First-principles data

| Formula | Symmetry | System | Functional | Result |
|---|---|---|---|---|
| C14 YOs2 | P63/mmc, #194 | -4.5% biaxial strain in the (0001) plane | GGA-PBEsol | density of states within about 0.4 eV of the Fermi level 0.696 states/eV per atom; energy relative to the unstrained cell 97.24 meV/atom; mean in-plane stress, positive in tension -22.22 GPa |
| TaNb3S8 | P2/m, #10 | - | PBE+D3(BJ) | density of states within about 0.4 eV of the Fermi level 0.477 states/eV per atom |
| AlB5As6 | Amm2, #38 | at 0.5 GPa | GFN1-xTB (tight binding) | density of states within about 0.4 eV of the Fermi level 0.108 states/eV per atom |
| WMo5C6 | Amm2, #38 | -1% uniaxial strain along [001] | TPSS | density of states within about 0.4 eV of the Fermi level 0.210 states/eV per atom; energy relative to the unstrained cell 1.820 meV/atom; uniaxial stress, positive in tension -5.582 GPa |